DFT results

## gas-phase dissociative electron attachment e⁻ + Cu(acac)(PF3) → Cu(PF3) + acac⁻, acac: acetylacetonato
r²SCAN-D4//ωB97X-D3(BJ) results
remark: not checked against measurements
0 K thermochemical limit for the reaction: 1.90 eV

## O atom elimination from W(O)H2 upon gas-phase electron capture to leave the WH2⁻ anion
r²SCAN-D4//ωB97X-D3(BJ) results
remark: not checked against measurements
0 K thermochemical limit for the reaction: 6.94 eV

## gas-phase EI fragmentation FeF2 + e⁻ → [FeF]⁺ + F + 2e⁻
CCSD(T)//ωB97X-D3(BJ) results
remark: not checked against measurements
0 K thermochemical limit for the reaction: 14.04 eV

## gas-phase dissociative ionization e⁻ + AlMe2(OCH2CF3) → AlMe(OCH2CF3) + CH3⁺ + 2 e⁻
r²SCAN-D4//ωB97X-D3(BJ) results
remark: not checked against measurements
0 K thermochemical limit for the reaction: 13.43 eV

## fragmentation of a free PbCl molecule into Pb⁺ + Cl⁻ by inelastic electron scattering
CCSD(T)//ωB97X-D3(BJ) results
remark: not checked against measurements
0 K thermochemical limit for the reaction: 6.69 eV

## gas-phase dissociative ionization e⁻ + Hf(MeCp)2Me → Hf(MeCp)2 + CH3⁺ + 2 e⁻
B2GP-PLYP-D3(BJ)//ωB97X-D3(BJ) results
remark: not checked against measurements; a ground state's spin is unsure
0 K thermochemical limit for the reaction: 13.05 eV

## gas-phase dissociative electron attachment e⁻ + GaMe(NH2) → GaMe + NH2⁻
r²SCAN-D4//ωB97X-D3(BJ) results
remark: not checked against measurements
0 K thermochemical limit for the reaction: 1.65 eV

## gas-phase EI fragmentation SiH2(NH2)2 + e⁻ → [SiH(NH2)2]⁺ + H + 2e⁻
ωB97M-V//ωB97X-D3(BJ) results
remark: not checked against measurements
0 K thermochemical limit for the reaction: 9.72 eV

## the gas-phase dissociative ionization e⁻ + SiMe3(NHSiMe3) → SiMe2(NHSiMe3) + CH3⁺ + 2 e⁻
ωB97M-V//ωB97X-D3(BJ) results
remark: not checked against measurements
0 K thermochemical limit for the reaction: 13.75 eV

## dissociative attachment process e + CF2ICF2I → CF2I + CF2I⁻ in the gas phase, parent molecule: tetrafluoro-1,2-diiodoethane
ωB97M-V//ωB97X-D3(BJ) results
remark: not checked against measurements
0 K thermochemical limit for the reaction: 1.15 eV

## dissociative attachment process e + NiOF → O⁻ + NiF in the gas phase
B2GP-PLYP-D3(BJ)//ωB97X-D3(BJ) results
remark: not checked against measurements
0 K thermochemical limit for the reaction: 2.56 eV

## gas-phase dissociative ionization e⁻ + AlMe(NH2) → AlMe + NH2⁺ + 2 e⁻
PBE0-D3(BJ)//ωB97X-D3(BJ) results
remark: not checked against measurements
0 K thermochemical limit for the reaction: 14.12 eV